Computed values

Si-doped polar orthorhombic HfO2 (Pca2₁) with Si on 6.25% of cation sites, (111) film, -2% biaxial strain, one Hf30Si2O64 SQS; r2SCAN+rVV10 (remark: not checked against measurements); a: 5.241 Å; lattice constant b: 4.948 Å; unit-cell parameter c: 4.985 Å
aqueous cleavage of the Si-O bond of Si(OH)-O at a bridgehead of the cage Si(OSiH2O)3SiH (a cluster model of SiO2) by H3PO4, with 3 extra explicit water molecules and 1 M etchant, via an associative route; PBE0-D3(BJ)/SMD//B3LYP-D4 (remark: this method missed its lab check); ΔG‡(25 °C, largest rise from reactants or any earlier minimum): 70.2 kJ mol⁻¹; log10(k_Eyring/s⁻¹) per bond at 25 °C with 1 mol/L etchant: 0.5
(0001)-oriented wurtzite Al0.67Sc0.33N between short-circuited titanium-terminated TiN(111) electrodes, 8 cation planes thick, ordered alloy with zigzag chains of the rarer cation, rock-salt TiN strained to fit the film, abrupt single-domain model, with 2/3 N added for each outermost cation at its top interface, polarized toward the top interface; LDA on r2SCAN+rVV10 geometries (remark: not checked against measurements; the electrode is strained by up to 5.6%); out-of-plane electric field E_film (negative if opposed to the polarization P): 5.7 MV/cm
GaN (wurtzite), Sr content 4.17% and Sn content 4.17% of cation sites, relaxed lattice parameters and positions (zero stress), one Ga44Sr2Sn2N48 SQS, no configurational averaging; HSE06 hybrid DFT (remark: not checked against measurements); longitudinal bulk acoustic wave velocity along the c axis, open circuit: 7.71 km s⁻¹
gaseous SOBr, name: bromooxosulfur; B2GP-PLYP-D3(BJ)//ωB97X-D3(BJ) (remark: not checked against measurements; a ground state's spin is unsure); adiabatic electron affinity: 2.07 eV; anion VDE: 3.79 eV
Ti2InC MAX phase, J ⟂ [11-20] within the (0001) surface plane, single crystal, Fuchs-Sondheimer-type diffuse surfaces with p = 0; r2SCAN + a Boltzmann size-effect model (remark: not checked against measurements; its bulk resistivity comes from a calculation that missed its lab check); electrical resistivity as a 5 nm thin film at 295 K: 13.5 micro-ohm cm; electrical resistivity as a 10 nm thin film at 295 K: 11.2 micro-ohm cm; electrical resistivity as a 20 nm thin film at 295 K: 9.81 micro-ohm cm
pair of neutral Y and Sn atoms in vacuum, for the lowest-energy unrestricted determinant found; scalar-relativistic r2SCAN (remark: spin-contaminated, so the true ground state's may differ); excess of α over β electrons at an interatomic distance of 2.4 Å: 1; excess of α over β electrons at an interatomic distance of 2.6 Å: 1
clean Ru(0001) surface, reaction [C6H5N]H* + HfCpCl3 → [C6H5N]Hf(C5H5)Cl2* + HCl (HfCpCl3 = trichloro(cyclopentadienyl)hafnium) at a full inhibitor layer of aniline (bound by aniline → C6H6N* + ½ H2; 1.9 per nm²), 10 Pa gas pressure, 1.57 nm² cell; transition-state theory on optB88-vdW//r2SCAN+rVV10 (remark: not checked against measurements; a higher saddle may lie on the way; from a constrained structure, not a true saddle; the true top may be higher; with estimated vibrations); log k (base 10, k in s⁻¹) for the surface reaction from the adsorbed state at 250 °C: -3.7
aluminum and germanium co-doped monoclinic HfO2 (P21/c) on 12.5% and 6.25% of cation sites respectively, with 3.12% of O sites vacant for charge compensation, relaxed lattice parameters and positions (zero stress), one Hf26Al4Ge2O62 SQS, no configurational averaging; r2SCAN meta-GGA; mean static relative permittivity at constant strain: 18.8; lowest principal low-frequency permittivity at constant strain, electronic plus ionic: 16.3; intermediate principal value of the clamped static dielectric tensor: 19.3; highest principal component of the static clamped-strain permittivity: 20.9
amorphous In-Zn mixed oxide with a molar In-to-Zn ratio of 1:2, H atom (neighbours Zn at 1.73 Å (which has 4 O), Zn at 1.75 Å (5 O), Zn at 1.77 Å (4 O); nearest O at 2.39 and 2.41 Å) at interstitial H (charge -1; as H on metal; nearest metals Zn at 1.7 Å, Zn at 1.7 Å, Zn at 1.8 Å, Zn at 2.8 Å and In at 3.2 Å); r2SCAN meta-GGA (remark: such values missed their lab check, which had only other elements; a learned potential made the glass; it may ionize in a larger cell; usually not the lowest form at this charge); ²H C_Q: -0.031 MHz; quadrupole asymmetry parameter η: 0.65
amorphous In-Ga-Zn oxide (In:Ga:Zn = 1:2:1), In atom (bonded to 5 O; 3.45 Å from the defect) at an O vacancy holding one H (charge +1; as H on metal; the missing O was bonded to 1 In, 2 Ga and 1 Zn; nearest metals Zn at 1.9 Å, In at 2.0 Å, Ga at 2.4 Å, Ga at 2.9 Å and Ga at 3.2 Å); r2SCAN meta-GGA (remark: not checked against measurements; a learned potential made the glass; includes a lasting rearrangement of the glass; without the cell's charged background, about 0.2 eV higher per unit of positive charge; with the core hole its sign may differ); ΔE_B(In 1s, initial state) with respect to the pristine-film In average: 0.06 eV; initial-state ΔBE(In 1s) vs. the same atom without the defect: 0.12 eV
4H-carborundum, F-vacancy pair (F(C)–V(Si)), C on h and Si on k, m = 0 μB at charge -1, m = 1 μB at charge -2, q = -2 in a metastable configuration; DD-r2SCAN; configuration coordinate displacement ΔQ for the -1/-2 transition: 1.74 amu^½ Å; maximum atomic displacement between charge states -1 and -2: 0.34 Å
a shorted capacitor of wurtzite AlN (0001) between CoAl(110) electrodes, 8 cation planes thick, CsCl-type CoAl strained to fit the film, abrupt single-domain model, at the interface that the polarization points toward; r2SCAN+rVV10 (remark: not checked against measurements); N_contacts/A for Al(film)–Co(electrode): 12.0 per nm²; d_min(Al_film–Co_electrode): 2.43 Å; avg. contact length, film Al to electrode Co: 2.67 Å; number of film-to-electrode Al–Al contacts, normalised by interface area: 9.6 per nm²; shortest Al(film)–Al(electrode) distance: 2.86 Å; mean separation of contacting Al atoms, one in the film and one in the electrode: 2.87 Å
Fe on Au(110) in pseudomorphic registry, 1 ML thick; r2SCAN+rVV10 (remark: includes a change of the substrate itself; a form with a torn or sheared substrate is lower); Φ: 3.97 eV; shortest adlayer–Au(substrate) interatomic distance, first adlayer: 2.56 Å; Bader charge per atom in the first layer: 0.68 e; abs(m_s) per atom in the topmost layer, Hirshfeld partitioning: 3.37 μB; d-band center of the top layer relative to the Fermi level: -1.60 eV
amorphous InGaZnO4 film surface with an areal OH density of 6.9/nm², reaction [C4H9S]* + Ru(EtCp)2 → EtCp* + [C4H9S]Ru(EtCp) (Ru(EtCp)2 = bis(ethylcyclopentadienyl)ruthenium) at a full inhibitor layer of butanethiol (bound by BuSH + OH* → C4H9S* + H2O; 5.2 per nm²), 10 Pa gas pressure, 1.16 nm² cell; transition-state theory on optB88-vdW//r2SCAN+rVV10 (remark: not checked against measurements; from a constrained structure, not a true saddle; one patch of a glass that a learned potential made; the final products' energy is unknown; the slab has a lower form; with estimated vibrations); log10 of the site-normalised net rate (s⁻¹) at 150 °C, parallel reactions not considered: -29.1; log10 of the site-normalised net rate (s⁻¹) at 250 °C, parallel reactions not considered: -23.8; log10 of the site-normalised net rate (s⁻¹) at 350 °C, parallel reactions not considered: -20.3
Al(CH3)2Cl/Rh(111); r2SCAN+rVV10//rev-vdW-DF2 (remark: the same calculation in rev-vdW-DF2 missed its lab check on binding energies; some starts fell apart, so it may be short-lived; the slab's lower magnetic state isn't used); ΔG_ads (harmonic approximation, 200 °C, 10 Pa): -1.06 eV; ΔG_ads (harmonic approximation, 300 °C, 10 Pa): -0.78 eV; ΔG_ads (harmonic approximation, 400 °C, 10 Pa): -0.51 eV
Ti–O bond cleavage in Ti(OH)3-OTi(OH)3 (a cluster model of TiO2) by H2SO4 in aqueous solution, 3 more waters included explicitly, 1 mol dm⁻³ etchant with its components already associated, metal first takes up the new ligand; ωB97M-V/C-PCM//B3LYP-D4 (remark: this method missed its lab check; the change with temperature is unreliable; a lower path may exist; the metal has fewer neighbors than in many solids, so may react far more easily than its film; the metal may hold too few waters; ωB97M-V's barriers on metals are below measured ones; forms with a further bridge, which can be much lower, were left out); base-10 logarithm of the per-bond Eyring rate in s⁻¹ at 80 °C and a pre-associated etchant concentration of 1 mol L⁻¹: 5.2; base-10 logarithm of the per-bond Eyring rate in s⁻¹ at 160 °C and a pre-associated etchant concentration of 1 mol L⁻¹: 6.3
HfZrO4 (Pc), Ga on Hf's site, polar orthorhombic phase, Hf and Zr in alternate (001) planes, charge 0, spin 1/2, about C1 symmetry, nucleus: O with 2 Hf at 2.02 to 2.23 Å and 1 Zr at 2.17 Å, 2.61 Å from the atom with the most spin; HSE06 hybrid DFT (remark: a lower, rearranged state exists); net p-electron spin within the atom's projector augmented-wave sphere: 0.067 electrons
gaseous Co(CO)(NO), name: carbonyl(nitrosyl)cobalt; ωB97X-D3(BJ); E_ZPE: 0.396 eV; smallest harmonic wavenumber: 57 cm^-1; largest harmonic wavenumber: 2156 cm^-1
Y-substituted wurtzite Al0.67Sc0.33N (16.7% cation-site substitution), film orientation (0001), +1% biaxial strain, single quasi-random Al24Sc16Y8N48 supercell, mono-domain; r2SCAN meta-GGA (remark: the same calculation in r2SCAN+rVV10 missed its lab check); effective piezoelectric coefficient d33,f of a clamped film along the film normal: 19.73 pm/V
RP-structured Sr5Ti4O13, (001) film at 0% biaxial strain, space group Ccce, the ideal Ruddlesden-Popper cell's axes a ≤ b; DFT-LDA (remark: not checked against measurements; functionals disagree on whether it's polar); ionic polarisation using formal charges: 0.0 μC/cm2
the reaction CH2CO* → CH2C* + O* on Si-terminated IrSi(011) (axes b < a < c); RPBE//rev-vdW-DF2 (remark: not checked against measurements); energy change of the surface reaction, each species adsorbed on its own: 0.81 eV
amorphous Al2O3 film surface with an areal OH density of 7.2/nm², reaction [C2H5O]* + MoOCl4 → Cl* + [C2H5O]MoOCl3 at a full inhibitor layer of ethanol (bound by EtOH + OH* → C2H5O* + H2O; 5.4 per nm²), less one molecule per cell,, 10 Pa gas pressure, 1.11 nm² cell; transition-state theory on rev-vdW-DF2//r2SCAN+rVV10 (remark: not checked against measurements; an unconfirmed saddle; in the adsorbed product the ligand only bridges to the surface; one patch of a glass that a learned potential made; the slab has a lower form; with estimated vibrations); lg(k_rev/s⁻¹), T = 400 °C: 11.0
the reaction HCO* → CO* + H* on Ni(111); rev-vdW-DF2 (remark: this method missed its lab check); activation energy from the adsorbed reactant: 0.21 eV
aqueous cleavage of the Si-Si bond of SiH3-SiH3 (a cluster model of silicon) by water (helped by HF), 3 additional explicit water molecules, 1 M etchant, direct pathway without adduct formation; ωB97M-V/SMD//B3LYP-D4 (remark: this method missed its lab check); Gibbs free energy of the reactant complex relative to the separated reactants at 25 °C: 28.3 kJ mol⁻¹; transition-state free energy relative to infinitely separated reactants at 25 °C (Si–O bond forms as Si–Si bond breaks, with 5 H transfers): 137.4 kJ mol⁻¹; Gibbs free energy of the product complex relative to the separated reactants at 25 °C: -48.3 kJ mol⁻¹
gas-phase ion-pair formation e⁻ + LaMe3 → LaMe2⁺ + CH3⁻ + e⁻; CCSD(T)//ωB97X-D3(BJ) (remark: not checked against measurements); thermodynamic threshold (T = 0 K): 7.86 eV
2H-moly disulfide, C-H pair (C(S)–H(i)), 2H polytype, at the measured lattice, charge -1, C3v symmetry, local vibrational mode: the highest of 5, mainly a stretch of C-H; r2SCAN meta-GGA; wave number within the harmonic approximation: 3093 cm^-1; harmonic frequency with the defect's H replaced by D: 2276 cm^-1; harmonic frequency with ¹³C substituted for ¹²C at the defect C atom: 3083 cm^-1
amorphous HfO2 network, reaction Hf-O + H2O → Hf-OH + H-O of one molecule with one Hf-O bond, single reaction site picked for a low TS: breaking bond 2.08 Å, first shell of attacked Hf 6 O, first shell of leaving O 3 Hf, angles to the bond at leaving atom 106° and 147°; rev-vdW-DF2 on r2SCAN+rVV10 geometries (remark: the same calculation in r2SCAN+rVV10 missed its lab check on reaction energies; a learned potential made the glass; other bonds change too; the search is unsure in glasses with a metal; the attacked bond doesn't fully break); net reaction energy E_rxn (reference: molecule in vacuum and empty glass matrix, negative values favorable): -0.56 eV
reactant complex of the gas-phase oxidative addition Mo(CH2CHCH2)Cp(CO) + H2O → MoH(CH2CHCH2)Cp(OH)(CO), singlet state; PW6B95-D3(BJ)//ωB97X-D3(BJ) (remark: not checked against measurements); relative enthalpy at 298 K (vs. separated reactants): -72.7 kJ mol⁻¹
Zr vacancy on the Si/Zr-terminated (001) surface of C49 ZrSi2, unreconstructed surface; PBEsol + transition-state theory with r2SCAN vibrations (remark: the same calculation in r2SCAN missed its lab check on pure metals' adatoms; its lowest form is Si vacancy plus Si on Zr's site; a lower path may exist; a lower form of the defect may exist; may not be converged with the cell's size; this ideal face wouldn't be stable in equilibrium; an unusually large prefactor, for which the harmonic approximation is untested); log10 of the defect diffusion coefficient along [100] in cm²/s at 300 °C: -19.5; log10 surface mass diffusivity δD [cm³/s], stoichiometric crystal, [100] direction, 100 °C: -46.6; log10 surface mass diffusivity δD [cm³/s], stoichiometric crystal, [100] direction, 300 °C: -33.0; log10 surface mass diffusivity δD [cm³/s], stoichiometric crystal, [100] direction, 400 °C: -29.3
Cd-substituted polar orthorhombic HfO2 with Cd on 3.12% of cation sites and 1.56% of the O sites vacant to compensate it, no applied stress, Hf31CdO63 quasirandom supercell (one configuration), homogeneous reversal via polar-spacer layer interchange; r2SCAN meta-GGA (remark: not checked against measurements); E_reversed − E_initial (dopants fixed in place): 14.6 meV per formula unit; half the switched polarization along c: 49.2 μC/cm2
dissociative electron capture by gaseous TaBr5 to give TaBr4⁻ and atomic bromine; ωB97M-V//ωB97X-D3(BJ) (remark: not checked against measurements); thermodynamic threshold (T = 0 K): 0.39 eV